Computed values

At the r²SCAN+U level, Ba4SrFeW2O12 [P2/m] shows a net magnetization of 0.00 Bohr magnetons per atom.
At the r²SCAN+rVV10 level, the (010) surface of GaSeCl [Pmn21] shows an E<sub>surf</sub> of 0.11 J/m².
At the hybrid DFT (HSE06) level, calcite-type titanium borate shows a calculated E<sub>g</sub> of 2.54 eV.
At the TASK level, HgGa2Si6S2 [P-3m1] shows a calculated difference between the minimum direct gap and the fundamental gap with the TASK functional of 0.12 eV.